Task: estimate the r2SCAN+rVV10 shifted to the HSE06 gap result for Fr2CaAt4 (I4/mmm).
Answer: direct optical absorption onset E_onset at 1 μm⁻¹ 3.81 eV, calculated onset energy in excess of the band gap Eg 0.15 eV, direct optical absorption onset E_onset at 10 μm⁻¹ 4.64 eV, 589 nm absorption coefficient due to k-conserving transitions 0.00 per μm and limiting efficiency of a 0.5-micrometre-thick solar cell based on the direct absorption spectrum 0.2 %

Task: estimate the r²SCAN result for ZrTi2Pt4Sb4 (I-42m).
Answer: magnitude of e²qQ/h at the Ti site 4.77 MHz and highest-frequency Ti NQR line 1.02 MHz